DFT results

diffusion of Ru along the Rh(111)–α-quartz SiO₂(0001) coincidence boundary, SiO₂ being O-terminated, lattices matched 13:4 by surface cells, in-plane rotation 13.9°, SiO₂ lattice strained to fit by -1.5% and -1.5%; GGA-PBEsol (remark: the same calculation in r2SCAN missed its lab check; an idealized interface; not relaxed in its magnetic state); activation energy in the easiest direction minus the bulk's: -1.39 eV; activation energy in the easiest direction minus the bulk's, plus the segregation energy: -1.81 eV
Si diffusion along the Σ9 (114)[1-10] symmetric tilt grain boundary in bcc Mo; RPBE (remark: the same calculation in r2SCAN missed its lab check; may depend on the cell's width); activation energy in the easiest direction minus the bulk's: -1.82 eV; activation energy in the easiest direction minus the bulk's, plus the segregation energy: -3.00 eV
Ga diffusion along the Σ5(210)[001] STGB in fcc Cu; RPBE (remark: the same calculation in r2SCAN missed its lab check; may depend on the cell's width); activation energy in the easiest direction minus the bulk's: -0.94 eV; activation energy in the easiest direction minus the bulk's, plus the segregation energy: -1.11 eV